First-principles data

Ge2 Si1 [P-3m1]
functional: LAK
volume per atom: 22.8 Å3/atom

NbTe2 [R3m]
functional: RPBE
density of states within about 0.2 eV of the Fermi energy: 0.913 states/eV per atom
average vF: 2.552 10⁵ m/s

Cd1 Mn1 Se2 [Pm]
functional: PBEsol
volume per atom: 25.7 Å3/atom

2H-SiGe
functional: r2SCAN
ΔEf: 0.04 eV atom⁻¹